Calculated properties

Crystal  Case  Functional  Remark  Binding energy to the surface (negative if bound) [eV]
BuOH adsorbed on amorphous SiO2 with 4.1 Si-CH3 per nm²  adsorbed as the whole molecule, 0.69 per square nanometre  HSE06-D3//r2SCAN+rVV10  not checked against measurements; one small patch, and a learned potential made the glass  -0.66